DFT results

Formula	Method	Formation energy (reference: atom in c-Si) [eV]	Migration barrier [eV]
Si migration along O-Si⁴⁺-O at the Si(111)/SiO₂ interface under +2.5% strain (model A, around site 28, Si-O-Si angles 148° and 127°)	PET-MAD (a learned potential)	2.41	2.86